First-principles data

When the O atom (of those within 4 Å) whose 1s level changes most at an O vacancy (charge +2) in low-density amorphous structure of InGaZnO4 at 4.75 grams per cubic centimetre is calculated with r2SCAN ΔSCF (remark: not checked against measurements; a learned potential made the glass; without the cell's charged background, about 0.2 eV higher per unit of positive charge; some sites aren't minima in HSE06; some sites include a lasting rearrangement of the glass), the core-level O 1s binding-energy shift (relative to its element's mean in the defect-free film, mean over 36 sites) is 0.51 eV, the core-level O 1s binding-energy shift (relative to its element's mean in the defect-free film, lowest of 36 sites) is -0.29 eV, the core-level O 1s binding-energy shift (relative to its element's mean in the defect-free film, highest of 36 sites) is 1.13 eV and the core-level O 1s binding-energy shift (relative to its element's mean in the defect-free film, mean over the 5 sites where it's bonded to 2 In and 1 Ga) is 0.25 eV.
We ran HSE06 ΔSCF on an O atom (bonded to 2 Si at 1.67 Å with an angle of 164°; 2.7 Å from the defect's centre; 2.8 Å into the amorphous SiO2 from the Si/SiO2 interface at the channel's lower face) at interstitial H (charge +1; 2.8 Å into the amorphous SiO2 from the SiO2/Hf0.5Zr0.5O2 interface nearest the channel's lower face) in a stack of film of Hf0.5Zr0.5O2 on SiO2-covered Si(001) (remark: atoms' shifts narrowly missed their lab check; one small model of the interface) and found that its core-level O 1s binding-energy shift (relative to the same atom without the defect) is 0.41 eV.
We ran HSE06 ΔSCF on an O atom (bonded to 2 Si at 1.61 to 1.64 Å with an angle of 145°; 3.5 Å from the defect's centre; 1.0 Å into the amorphous SiO2 from the Si0.75Ge0.25/SiO2 interface at the channel's upper face) at an O vacancy with added H and OH (charge 0; 0.2 Å into the amorphous SiO2 from the Si0.75Ge0.25/SiO2 interface at the channel's upper face) in a stack of HfO2/SiO2 on Si0.75Ge0.25(001) pseudomorphically strained to Si (remark: atoms' shifts narrowly missed their lab check; one small model of the interface; the alloy is an ordered stand-in) and found that its core-level O 1s binding-energy shift (relative to the same atom without the defect) is 0.16 eV.
We ran r2SCAN ΔSCF on Lu on Hf's site next to a vacancy of O in monoclinic HfO2 [P21/c] (charge +1, on the O site with 3 Hf at 2.04 to 2.14 Å, atom: O with 2 Hf at 1.99 to 2.10 Å and 1 Lu at 2.21 Å, 2.2 Å from the defect) (remark: such values missed their lab check) and found that its core-level O 1s binding-energy shift (relative to the same site in the perfect crystal) is 0.22 eV, its core-level O 1s binding-energy shift (relative to the mean over O's sites in the perfect crystal) is -0.02 eV, its initial-state part of the O 1s shift (relative to the same site in the perfect crystal) is 0.26 eV and its final-state (screening) part of the O 1s shift (relative to the same site in the perfect crystal) is -0.04 eV.
When an O atom (bonded to 2 Si at 1.64 Å with an angle of 136°; 4.6 Å from the defect's centre; 4.1 Å into the amorphous SiO2 from the other interface) at an O vacancy (charge 0; 6.2 Å into the amorphous SiO2 from the interface) in a stack of m-HfO2(001) on a-SiO2 is calculated with PBEsol ΔSCF on HSE06 geometries (remark: atoms' shifts narrowly missed their lab check; one small model of the interface), the core-level O 1s binding-energy shift (relative to the same atom without the defect) is -0.06 eV, the initial-state part of the O 1s shift (relative to the same atom without the defect) is -0.06 eV and the final-state (screening) part of the O 1s shift (relative to the same atom without the defect) is 0.00 eV.
We ran HSE06 ΔSCF on an O atom (bonded to 3 Zr at 2.07 to 2.24 Å; 2.3 Å from the defect's centre; 4.7 Å into the amorphous ZrO2 from the other interface) at an O vacancy (charge +2; 5.5 Å into the amorphous ZrO2 from the interface) in a stack of amorphous ZrO2 on amorphous Al2O3 (remark: atoms' shifts narrowly missed their lab check; one small model of the interface; includes a wider rearrangement of the stack) and found that its core-level O 1s binding-energy shift (relative to the same atom without the defect) is 0.61 eV.
When an O atom (bonded to 3 Al at 1.78 to 1.85 Å; 3.5 Å from the defect's centre; 1.4 Å into the amorphous Al2O3 from the interface at the N face (000-1) of GaN) at an N dangling bond (backed by three Ga) with O in place of the N (charge 0; 1.2 Å into the GaN from the interface at the N face (000-1) of GaN) in a stack of GaN(0001) with an overlayer of Al2O3 is calculated with r2SCAN ΔSCF on HSE06 geometries (remark: atoms' shifts narrowly missed their lab check; one small model of the interface; the glass has partly ordered), the core-level O 1s binding-energy shift (relative to the same atom without the defect) is -0.05 eV.
We ran HSE06 ΔSCF on r2SCAN geometries on magnesium at the silicon position complexed with oxygen at the carbon position in 4H-silicon carbide [No. 186] (4H polytype, charge 0, on the Si site with 4 C at 1.88 to 1.89 Å and the C site with 4 Si at 1.88 to 1.90 Å, atom: O with 3 Si at 1.91 to 1.92 Å and 1 Mg at 2.12 Å, part of the defect) (remark: such values missed their lab check) and found that its core-level O 1s binding-energy shift (relative to O on C's site at charge +2) is -0.81 eV.
When an O atom (neighbours Zn at 1.99 Å (which has 4 O), In at 2.10 Å (6 O), In at 2.23 Å (6 O), In at 2.28 Å (5 O)) in a-InZnO (In:Zn = 1:1) (defect-free quenched configuration #5) is calculated with LAK ΔSCF on r2SCAN geometries (remark: not checked against measurements; a learned potential made the glass), the core-level O 1s binding-energy shift (relative to its element's mean in the defect-free film) is 0.01 eV.
We ran r2SCAN ΔSCF on HSE06 geometries on an O atom (bonded to 3 Hf at 2.00 to 2.22 Å; 2.8 Å from the defect's centre; 1.9 Å into the amorphous HfO2 from the interface) at an O vacancy (charge 0; 0.7 Å into the amorphous In3GaZn2O8 from the interface) in a stack of a-HfO2 on a-In3GaZn2O8 (remark: atoms' shifts narrowly missed their lab check; one small model of the interface) and found that its core-level O 1s binding-energy shift (relative to the same atom without the defect) is -0.02 eV.
We ran r2SCAN ΔSCF on an O atom (neighbours Zn at 1.97 Å (which has 4 O), Zn at 2.05 Å (4 O), Zn at 2.07 Å (5 O), In at 2.10 Å (6 O)) in a-InZnO (In:Zn = 1:2) (defect-free quenched configuration #5) (remark: not checked against measurements; a learned potential made the glass) and found that its core-level O 1s binding-energy shift (relative to its element's mean in the defect-free film) is -0.28 eV.
We ran r2SCAN ΔSCF on an O atom (neighbours In at 2.09 Å (which has 6 O), In at 2.10 Å (5 O), In at 2.11 Å (6 O)) in amorphous In-Ga-Zn oxide (In:Ga:Zn = 4:1:1) (defect-free, quenched sample 5) (remark: not checked against measurements; a learned potential made the glass) and found that its core-level O 1s binding-energy shift (relative to its element's mean in the defect-free film) is -0.39 eV.
When an O atom (neighbours Ga at 1.83 Å (which has 4 O), Ga at 1.90 Å (4 O), Zn at 1.98 Å (4 O); 3.75 Å from the defect) at an O vacancy (charge 0; the missing O was bonded to 2 Ga and 2 Zn; nearest metals Ga at 1.2 Å, Ga at 1.6 Å, Zn at 2.4 Å, Zn at 2.4 Å and Zn at 3.4 Å) in a-GaZnO (Ga:Zn = 1:1) is calculated with HSE06 ΔSCF on r2SCAN geometries (remark: not checked against measurements; a learned potential made the glass), the core-level O 1s binding-energy shift (relative to its element's mean in the defect-free film) is -0.28 eV.
When an O atom (bonded to 2 Zn at 1.92 to 1.97 Å and 2 In at 2.13 to 2.35 Å; 5.0 Å from the defect's centre; 2.9 Å into the amorphous InGaZn4O7 from the interface) at an O vacancy (charge 0; 0.6 Å into the amorphous InGaZn4O7 from the interface) in a stack of amorphous HfO2 on amorphous InGaZn4O7 is calculated with r2SCAN ΔSCF on HSE06 geometries (remark: atoms' shifts narrowly missed their lab check; one small model of the interface), the core-level O 1s binding-energy shift (relative to the mean line inside the amorphous InGaZn4O7 without the defect) is -0.48 eV.
When an O atom (in C5H12CuNO; bonded to C and Cu; accepting an H bond from O) of the adsorbed product of the step O-H* + Cu(dmap)2 → O-Cu(dmap)* + Hdmap (dmap = 1-dimethylamino-2-propoxo) on SiO2(101) (α-cristobalite, single SiOH: 4.9 nm⁻²) (surface concentration Γ = 0.61 nm⁻²) is calculated with PBEsol ΔSCF on r2SCAN+rVV10 geometries (remark: not checked against measurements; the product may have lower forms), the core-level O 1s binding-energy shift (relative to O bonded to 2 H in gaseous H2O) is -2.69 eV.
We ran r2SCAN ΔSCF on HSE06 geometries on an O atom (bonded to 3 Al at 1.78 to 1.80 Å; 2.3 Å from the defect's centre; 2.8 Å into the amorphous Al2O3 from the interface) at an O vacancy (charge +1; spin moment 1 μB; 2.6 Å into the amorphous Al2O3 from the interface) in a stack of a-Al2O3 on a-SiO2 (remark: atoms' shifts narrowly missed their lab check; one small model of the interface; the mean of any spin-split line; not converged with the cell's size) and found that its core-level O 1s binding-energy shift (relative to the same atom without the defect) is 0.74 eV.
We ran HSE06 ΔSCF on r2SCAN+rVV10 geometries on an O atom (bonded to Si and Ge of the surface) of reacted O3 (split into 2 × O (on Si) and O (on Ge and Si)) on dimerized (100) surface of Si0.5Ge0.5 with (2×1) periodicity and one chlorine atom adsorbed on each dimer atom (surface concentration Γ = 0.82 nm⁻²) (remark: not checked against measurements; one random arrangement of the alloy; other products may be lower) and found that its core-level O 1s binding-energy shift (relative to O bonded to O in gaseous O3) is -5.18 eV.
We ran RPBE ΔSCF on r2SCAN+rVV10 geometries on an O atom (bonded to 3 Ta of the surface) of reacted CO2 (split into CO (on Ta) and O (on Ta)) on clean Ta(110) surface (surface concentration Γ = 0.81 nm⁻²) (remark: not checked against measurements; other products may be lower) and found that its core-level O 1s binding-energy shift (relative to O bonded to C in gaseous CO2, after adding the adsorbate-free surface's work function) is -6.16 eV.
We ran r2SCAN ΔSCF on vanadium at the titanium position in antiferrodistortive strontium titanate (charge +1, atom: O with 1 V at 1.79 Å, 1 Ti at 2.15 Å and 4 Sr at 2.70 to 2.85 Å, 1.8 Å from the defect) (remark: such values missed their lab check) and found that its core-level O 1s binding-energy shift (relative to the same site in the perfect crystal) is 0.43 eV, its core-level O 1s binding-energy shift (relative to the mean over O's sites in the perfect crystal) is 0.43 eV, its initial-state part of the O 1s shift (relative to the same site in the perfect crystal) is 0.70 eV and its final-state (screening) part of the O 1s shift (relative to the same site in the perfect crystal) is -0.27 eV.
When magnesium at the zirconium position complexed with tantalum at the zirconium position in monoclinic zirconia (charge -1, atom: O with 1 Ta at 1.99 Å, 1 Zr at 2.06 Å and 1 Mg at 2.12 Å, 2.0 Å from the defect) is calculated with r2SCAN ΔSCF (remark: such values missed their lab check), the core-level O 1s binding-energy shift (relative to the same site in the perfect crystal) is -0.26 eV, the core-level O 1s binding-energy shift (relative to the mean over O's sites in the perfect crystal) is -0.49 eV, the initial-state part of the O 1s shift (relative to the same site in the perfect crystal) is -0.27 eV and the final-state (screening) part of the O 1s shift (relative to the same site in the perfect crystal) is 0.01 eV.
When an O atom (bonded to 2 Si at 1.61 Å with an angle of 134°; 2.6 Å from the defect's centre; 1.3 Å into the amorphous SiO2 from the Si/SiO2 interface at the channel's upper face) at interstitial O (charge 0; 0.8 Å into the Si from the Si/SiO2 interface at the channel's upper face) in a stack of film of HfO2 on SiO2-covered Si(001) is calculated with r2SCAN ΔSCF on HSE06 geometries (remark: atoms' shifts narrowly missed their lab check; one small model of the interface), the core-level O 1s binding-energy shift (relative to the same atom without the defect) is 0.17 eV.
We ran PBEsol ΔSCF on r2SCAN+rVV10 geometries on an O atom (in AlClHO; bonded to H and Al; accepting an H bond from O) of the adsorbed product of the step O-AlCl2* + H2O → O-AlCl(OH)* + HCl (earlier: AlCl3 monomer binds at O-H and loses Cl as HCl) on hydroxylated hexagonal La2O3(0001), with 10.0 OH per nm² (coverage 0.83 per nm²) (remark: its lab check passed, but had no case like this; one of several forms of this termination; the surface is metastable, as it has a lower form; the substrate's O line converged slowly; the product may have lower forms; a little less sure, as it converged slowly) and found that its core-level O 1s binding-energy shift (relative to the substrate's own line) is 3.29 eV.
We ran HSE06 ΔSCF on an O atom (bonded to 2 Si at 1.60 to 1.62 Å with an angle of 149°; 4.3 Å from the defect's centre; 4.2 Å into the amorphous SiO2 from the other interface) at interstitial H (charge -1; 5.3 Å into the amorphous SiO2 from the interface) in a stack of SiO2/Si(001) stack under +1.5% biaxial strain (tensile) (remark: atoms' shifts narrowly missed their lab check; one small model of the interface) and found that its core-level O 1s binding-energy shift (relative to the mean line inside the amorphous SiO2 without the defect) is -0.79 eV.
When an O atom (bonded to 3 Al at 1.81 to 1.83 Å; 2.6 Å from the defect's centre; 2.3 Å into the amorphous Al2O3 from the interface) at an O vacancy (charge +2; at the interface) in a stack of o-Hf0.5Zr0.5O2(100) on a-Al2O3 is calculated with PBEsol ΔSCF on HSE06 geometries (remark: atoms' shifts narrowly missed their lab check; one small model of the interface; the alloy is an ordered stand-in; includes this model's interface dipole), the core-level O 1s binding-energy shift (relative to the mean line inside the orthorhombic Hf0.5Zr0.5O2 without the defect) is 1.30 eV, the initial-state part of the O 1s shift (relative to the mean line inside the orthorhombic Hf0.5Zr0.5O2 without the defect) is 0.33 eV and the final-state (screening) part of the O 1s shift (relative to the mean line inside the orthorhombic Hf0.5Zr0.5O2 without the defect) is 0.97 eV.